[ωB97X-D3(BJ)] gaseous i-Si4H10⁺, doublet, cation of: isotetrasilane: largest Si-Si-Si angle (at the central atom) = 118 degrees